Crystal, Space group, Case, Theory, Remark, Result
Ag2VNbO6, "R3, #146", on the lattice of Ag2TaNbO6, DFT-PBE, doubtful, mean electron effective mass 1.78 electron masses
Ge2As2Te5, "P-3m1, #164", "+2% biaxial strain in the (0001) plane, other dimensions held", rev-vdW-DF2, -, "energy relative to the unstrained cell 7.522 meV/atom; mean in-plane stress, positive in tension 2.117 GPa"
GdCrGe3, "P63/mmc, #194", -, PBE+U, -, volume 18.4 Å³ per atom
SnSiO4, I-4m2, -, DFT-PBEsol, -, volume 11.2 Å³ per atom